Ba3HfIr2O9 in P63/mmc by DFT (r2SCAN) => root-mean-square displacement of Ba along one axis at 0 K 0.036 Å, root-mean-square displacement of Hf along one axis at 0 K 0.026 Å, root-mean-square displacement of Ir along one axis at 0 K 0.025 Å, root-mean-square displacement of O along one axis at 0 K 0.057 Å
CaIn2Mg in Fm-3m by DFT (r2SCAN) => root-mean-square displacement of Ca along one axis at 0 K 0.058 Å, root-mean-square displacement of Mg along one axis at 0 K 0.068 Å, root-mean-square displacement of In along one axis at 0 K 0.048 Å
MgCoSiO4 in Pnma by r2SCAN+U => root-mean-square displacement of Mg along one axis at 0 K 0.050 Å, root-mean-square displacement of Co along one axis at 0 K 0.040 Å, root-mean-square displacement of Si along one axis at 0 K 0.040 Å, root-mean-square displacement of O along one axis at 0 K 0.053 Å
MgN2Ta in I41/amd by DFT (r2SCAN) => root-mean-square displacement of Mg along one axis at 0 K 0.046 Å, root-mean-square displacement of Ta along one axis at 0 K 0.028 Å, root-mean-square displacement of N along one axis at 0 K 0.049 Å
La2OSe2 in Pnma by r2SCAN+rVV10 => root-mean-square displacement of La along one axis at 0 K 0.036 Å, root-mean-square displacement of O along one axis at 0 K 0.059 Å, root-mean-square displacement of Se along one axis at 0 K 0.044 Å
GeMnSe4 in P2/m by r2SCAN+rVV10 => root-mean-square displacement of Mn along one axis at 0 K 0.043 Å, root-mean-square displacement of Ge along one axis at 0 K 0.044 Å, root-mean-square displacement of Se along one axis at 0 K 0.043 Å
Pr2O2S (praseodymium oxysulfide) in P-3m1 by DFT (r2SCAN) => root-mean-square displacement of Pr along one axis at 0 K 0.031 Å, root-mean-square displacement of O along one axis at 0 K 0.056 Å, root-mean-square displacement of S along one axis at 0 K 0.050 Å
BiNO5Sr in Cm by DFT (r2SCAN) => root-mean-square displacement of Sr along one axis at 0 K 0.042 Å, root-mean-square displacement of Bi along one axis at 0 K 0.032 Å, root-mean-square displacement of N along one axis at 0 K 0.060 Å, root-mean-square displacement of O along one axis at 0 K 0.074 Å
F6K3NO3Si in P63/mmc by DFT (r2SCAN) => root-mean-square displacement of K along one axis at 0 K 0.064 Å, root-mean-square displacement of Si along one axis at 0 K 0.049 Å, root-mean-square displacement of N along one axis at 0 K 0.060 Å, root-mean-square displacement of O along one axis at 0 K 0.073 Å, root-mean-square displacement of F along one axis at 0 K 0.072 Å
AlNbO4 (aluminum niobate) in P2/c by DFT (r2SCAN) => root-mean-square displacement of Al along one axis at 0 K 0.043 Å, root-mean-square displacement of Nb along one axis at 0 K 0.032 Å, root-mean-square displacement of O along one axis at 0 K 0.051 Å
C2CoSc in P4/nmm by DFT (r2SCAN) => root-mean-square displacement of Sc along one axis at 0 K 0.041 Å, root-mean-square displacement of Co along one axis at 0 K 0.036 Å, root-mean-square displacement of C along one axis at 0 K 0.053 Å
Br2CeSe2 in C2/m by r2SCAN+rVV10 => root-mean-square displacement of Ce along one axis at 0 K 0.039 Å, root-mean-square displacement of Se along one axis at 0 K 0.053 Å, root-mean-square displacement of Br along one axis at 0 K 0.053 Å
inverse trirutile Cr2O6Te by r2SCAN+U => root-mean-square displacement of Cr along one axis at 0 K 0.035 Å, root-mean-square displacement of Te along one axis at 0 K 0.026 Å, root-mean-square displacement of O along one axis at 0 K 0.051 Å
O12Sc6Ta in R-3 by DFT (r2SCAN) => root-mean-square displacement of Sc along one axis at 0 K 0.044 Å, root-mean-square displacement of Ta along one axis at 0 K 0.030 Å, root-mean-square displacement of O along one axis at 0 K 0.057 Å
CeFN in P4/nmm by DFT (r2SCAN) => root-mean-square displacement of Ce along one axis at 0 K 0.030 Å, root-mean-square displacement of N along one axis at 0 K 0.056 Å, root-mean-square displacement of F along one axis at 0 K 0.065 Å
AsCaHNiO5 in P212121 by r2SCAN+U => root-mean-square displacement of Ca along one axis at 0 K 0.050 Å, root-mean-square displacement of Ni along one axis at 0 K 0.040 Å, root-mean-square displacement of H along one axis at 0 K 0.124 Å, root-mean-square displacement of As along one axis at 0 K 0.034 Å, root-mean-square displacement of O along one axis at 0 K 0.057 Å
K2Mg(SO4)2·6H2O in P21/c by DFT (r2SCAN) => root-mean-square displacement of K along one axis at 0 K 0.069 Å, root-mean-square displacement of Mg along one axis at 0 K 0.058 Å, root-mean-square displacement of H along one axis at 0 K 0.136 Å, root-mean-square displacement of S along one axis at 0 K 0.050 Å, root-mean-square displacement of O along one axis at 0 K 0.073 Å
NaSr3TaO6 in R-3c by DFT (r2SCAN) => root-mean-square displacement of Na along one axis at 0 K 0.061 Å, root-mean-square displacement of Sr along one axis at 0 K 0.039 Å, root-mean-square displacement of Ta along one axis at 0 K 0.027 Å, root-mean-square displacement of O along one axis at 0 K 0.059 Å
N6W5 in P63/mcm by DFT (r2SCAN) => root-mean-square displacement of W along one axis at 0 K 0.023 Å, root-mean-square displacement of N along one axis at 0 K 0.047 Å
Cu2MgSnS4 (copper magnesium tin sulfide) in I-42m by DFT (r2SCAN) => root-mean-square displacement of Cu along one axis at 0 K 0.055 Å, root-mean-square displacement of Mg along one axis at 0 K 0.060 Å, root-mean-square displacement of Sn along one axis at 0 K 0.039 Å, root-mean-square displacement of S along one axis at 0 K 0.052 Å
Ag2MgSnSe4 in I-4 by r2SCAN+rVV10 => root-mean-square displacement of Ag along one axis at 0 K 0.059 Å, root-mean-square displacement of Mg along one axis at 0 K 0.063 Å, root-mean-square displacement of Sn along one axis at 0 K 0.041 Å, root-mean-square displacement of Se along one axis at 0 K 0.049 Å
BK3P2 in C2/c by r2SCAN+rVV10 => root-mean-square displacement of K along one axis at 0 K 0.069 Å, root-mean-square displacement of B along one axis at 0 K 0.069 Å, root-mean-square displacement of P along one axis at 0 K 0.067 Å
ErPdTl in P-62m by DFT (r2SCAN) => root-mean-square displacement of Er along one axis at 0 K 0.037 Å, root-mean-square displacement of Pd along one axis at 0 K 0.041 Å, root-mean-square displacement of Tl along one axis at 0 K 0.034 Å
ordered Hf0.5Ti0.5N in P4/mmm by DFT (r2SCAN) => root-mean-square displacement of Hf along one axis at 0 K 0.026 Å, root-mean-square displacement of Ti along one axis at 0 K 0.044 Å, root-mean-square displacement of N along one axis at 0 K 0.050 Å